First-principles data

formula, symmetry, case, method, remark, maximum host-atom displacement [Å]
Y4AuAg3, P4/mmm, "neutral gold self-interstitial, 32-atom simulation cell", DFT-r2SCAN, -, 1.241
YbBi2O4Br, P4/mmm, "neutral Br interstitial, 32-atom cell", DFT-r2SCAN, -, 1.098
Ba2CuAuO4, P4/mmm, "neutral copper self-interstitial, 32-atom simulation cell", DFT-r2SCAN, -, 0.783
A15 Mo3Ge, Pm-3n, "neutral carbon in an interstitial position, 32-atom simulation cell", DFT-PBEsol, -, 0.527
Ta7Cr, R-3m, "neutral boron in an interstitial position, 32-atom simulation cell", DFT-r2SCAN, -, 0.455
MgLa2Ge2, P4/mbm, "neutral germanium-site vacancy, 30-atom simulation cell", DFT-r2SCAN, -, 0.186
cubic Laves phase LaAl2, Fd-3m, "neutral N interstitial, 24-atom cell", DFT-r2SCAN, -, 0.181
Ba3AlSn2O9, P-3m1, "neutral Al interstitial, 30-atom cell", DFT-r2SCAN, -, 1.128
Cd2Zn3S2Se3, Imm2, "neutral zinc self-interstitial, 30-atom simulation cell", DFT-r2SCAN, -, 0.351
Sr3Ga2As4, C2/c, "neutral arsenic-site vacancy (site 2 of 2), 36-atom simulation cell", DFT-r2SCAN, -, 0.347
YNb2Fe2, I4/mmm, "neutral N interstitial, 25-atom cell", DFT-r2SCAN, -, 0.265
rhombohedral polonium, -, "neutral carbon in an interstitial position, 32-atom simulation cell", DFT-PBEsol, -, 0.022
CaCu6As2, P4/mmm, "neutral As interstitial, 36-atom cell", DFT-r2SCAN, -, 1.285
Nb2Cr, I4/mmm, "neutral H interstitial, 27-atom cell", DFT-r2SCAN, -, 0.102
CoNi2Ga6, P-3m1, "neutral helium in an interstitial position, 36-atom simulation cell", DFT-r2SCAN, doubtful: the cell's symmetry or starting geometry may have kept it from a lower structure, 2.041
LiOsCl6, C2/m, "neutral H interstitial, 32-atom cell", r²SCAN+rVV10, -, 0.342
TiMo3Te8, P-6m2, "neutral titanium self-interstitial, 36-atom simulation cell", r²SCAN+rVV10, -, 1.915
Mg6Pd5Sn, C2/m, "neutral nitrogen in an interstitial position, 24-atom simulation cell", DFT-r2SCAN, -, 0.421
Nb2PtSi2, C2/m, "neutral O interstitial, 30-atom cell", DFT-r2SCAN, -, 0.156
Rh4Zn2SnSi, P4/mmm, "neutral carbon in an interstitial position, 32-atom simulation cell", DFT-r2SCAN, -, 0.524
AgMnTiS4, Imma, "neutral manganese self-interstitial, 28-atom simulation cell", DFT-PBEsol, -, 0.379
ZnNi2Se4, I41/amd, "neutral zinc self-interstitial, 28-atom simulation cell", DFT-r2SCAN, doubtful: a label or description may not fit the structure that was computed, 2.101
Hg2Zn2Se3Te, P-4m2, "neutral Se interstitial, 32-atom cell", DFT-r2SCAN, "doubtful: the cell, or its vacuum, may be too small for this result", 1.342
YTlGeBr6, P312, "neutral thallium self-interstitial, 27-atom simulation cell", DFT-HSE06, -, 0.321